Computed values

compound	space group	system	theory	result
alpha-neodymium metaborate	-	F_O, site 8f at 0.2 0.41 0.5, in the growth that favours it most	r²SCAN with HSE06 band edges	formation energy with Fermi level at valence band top (charge +1) -3.12 eV; formation energy with Fermi level at valence band top (charge 0) 2.41 eV; formation energy with Fermi level at valence band top (charge -1) 6.85 eV
Ga4Sb2SnTe	I-42m, no. 121	(Sb_Te + Te_Sb) defect complex, charge: 0	r²SCAN+rVV10	energy to exchange two nearby atoms 0.14 eV